Calculated properties

HgZn4S5 in R3m by r²SCAN+rVV10 -> net magnetization 0.00 μB per atom
Bi24Nb2O41 in P222 by PBEsol -> net magnetization 0.00 μB per atom
SrCdIn in C2/m by r2SCAN -> volume 29.3 Å³ per atom
PdIr2F9 in P-1 by r2SCAN -> formation energy from the elements -1.56 eV/atom